{"formula": "individual NO molecule on an unsupported, one-atom-thick h-BN membrane perforated by removing one six-atom ring, with each of the 6 rim atoms bonded to one hydrogen atom", "case": "dissociated and chemisorbed", "xc": "r²SCAN+rVV10", "remark": "bonds of the sheet break open; the molecule pulls one of the sheet's atoms from its place; one such state, which may not be the lowest", "distance dCM along the surface normal from the sheet's mid-plane to the centre of mass [Å]": 0.08, "lateral offset d∥ of the centre of mass relative to the defect centre [Å]": 1.64, "Bader charge of the molecule's atoms together [e]": -1.90, "d_min(O_mol–B_sheet) [Å]": 1.37, "shortest distance from the molecule's N to the sheet's N [Å]": 1.36, "d_min(O_mol–H_sheet) [Å]": 0.96}
{"formula": "one H2O molecule on free-standing monolayer 1H-MoS2 with two S vacancies, one in each face and as close as they can be", "case": "in its physisorption well", "xc": "r²SCAN+rVV10", "remark": "the molecule can also react with the sheet", "distance dCM along the surface normal from the sheet's mid-plane to the centre of mass [Å]": 3.51, "lateral offset d∥ of the centre of mass relative to the defect centre [Å]": 0.06, "angle between the line from the molecule's O to the mean of its H and the normal that points away from the sheet [degrees]": 40, "Bader net charge Q_mol on the molecule [e]": -0.01, "d_min(H_mol–S_sheet) [Å]": 2.93, "d_min(O_mol–Mo_sheet) [Å]": 3.79}
{"formula": "one CH4 molecule on freestanding N-doped porous graphene (pore of one missing six-atom ring, 6 substitutional N atoms at the rim)", "case": "saddle-point configuration for penetration", "xc": "r²SCAN+rVV10", "remark": "the molecule can also react with the sheet", "distance dCM along the surface normal from the sheet's mid-plane to the centre of mass [Å]": 0.00, "lateral offset d∥ of the centre of mass relative to the defect centre [Å]": 0.00, "Bader net charge Q_mol on the molecule [e]": -0.01, "d_min(H_mol–N_sheet) [Å]": 2.13, "longest C-H bond length in the molecule [Å]": 1.077, "pore widening, taken as the average in-plane shift of the nearest atoms away from the guest [Å]": 0.03}
{"formula": "one H2 molecule on free-standing monolayer 1H-WS2 with two S vacancies, one in each face and as close as they can be", "case": "at its physisorption site", "xc": "r²SCAN+rVV10", "remark": "the molecule can also react with the sheet", "distance dCM along the surface normal from the sheet's mid-plane to the centre of mass [Å]": 3.82, "lateral offset d∥ of the centre of mass relative to the defect centre [Å]": 0.10, "acute angle between the molecule's axis and the sheet's normal [degrees]": 30, "Bader net charge Q_mol on the molecule [e]": -0.01, "d_min(H_mol–W_sheet) [Å]": 3.83, "d_min(H_mol–S_sheet) [Å]": 3.55}
{"formula": "isolated N2 molecule on defect-free, free-standing hexagonal bilayer SiO2", "case": "at its physisorption site", "xc": "r²SCAN+rVV10", "distance dCM along the surface normal from the sheet's mid-plane to the centre of mass [Å]": 4.55, "acute angle between the molecule's axis and the sheet's normal [degrees]": 14, "Bader net charge Q_mol on the molecule [e]": 0.00, "d_min(N_mol–O_sheet) [Å]": 3.21, "N-N bond length in the molecule [Å]": 1.099, "maximum displacement of the membrane atoms [Å]": 0.04}